compound	symmetry	case	theory	remark	result	experiment
YP(001) slab	Fm-3m, No. 225	5.6 Å thick layer	PBEsol	-	density of states within about 0.2 eV of the Fermi level 0.043 states/eV per atom	-
CsMn2P2	I4/mmm, No. 139	Cu incorporated on the Mn sublattice (CuMn), 25% Cu substitution	PBEsol	doubtful	density of states within about 0.4 eV of the Fermi level 0.640 states/eV per atom; spin polarisation near the Fermi level -19.35 %; net spin moment of the cell 2.817 μB; largest spin moment on one atom 2.091 μB	-
ordered In0.125Ga0.375Al0.5P0.75As0.25	Cm, No. 8	-	PBE	-	mean electron mass 0.20 electron masses	-
B1 MgO(110) slab	-	6.0 Å thick layer	PBEsol	-	electron affinity 2.73 eV	MgO (Fm-3m): electron affinity 1 eV
NiIn4	Ccce, No. 68	-	r2SCAN	-	density of states within about 0.2 eV of the Fermi level 0.474 states/eV per atom	-
wurtzite HgTe(11-20) slab	P6_3mc, No. 186	6.9 Å thick layer	HSE06	-	ionization potential 5.57 eV	HgTe (F-43m): ionisation energy 5.5 eV (photoelectric threshold)
ordered Mg0.4Zn0.6S0.8Se0.2	R3m, No. 160	neutral S antisite on the Se site (SSe), supercell size: 40 atoms	PBEsol	-	mean outward shift of the defect site's first shell of neighbours -0.086 Å; largest shift of a host atom 0.107 Å	-
SrCa3Zn2N4	Amm2	-	HSE06@PBE	-	computed band gap 1.81 eV	-
Sn3H	-	sheet, with F for the outermost H	r2SCAN	doubtful: the gap is so narrow that the bands may be crossed or inverted	computed smallest direct gap 0.024 eV	-
InGa4AlN6(010) slab	Cm, No. 8	14.7 Å thick layer	r2SCAN+D3(BJ)-ATM	-	surface energy 2.01 J/m²	-
ordered MoS0.75Te0.25Se	Pm, No. 6	-	rev-vdW-DF2	-	mean distance from Te to its 3 nearest neighbours 2.708 Å; mean distance from Se to its 3 nearest neighbours 2.541 Å	-
NiAs-type CrSb(11-20) slab	-	3.9 Å thick layer	PBE	-	net moment 1.50 μB per atom	-